Simulation summary

We ran PET-OMat-S (machine-learned potential) on IrPd2 [Pnma] and found that its heat of formation is 0.13 eV atom⁻¹.